Computed values

GaEt3 adsorbed on bare Pt(111), coverage 0.94 per nm², intact by r²SCAN+rVV10 (remark: at best metastable, as a reacted form is lower in r2SCAN+rVV10) => shortest bond from adsorbate Ga to surface Pt 2.69 Å, largest change in Ga-C bond length on adsorption 0.030 Å, largest change in C-H bond length on adsorption 0.020 Å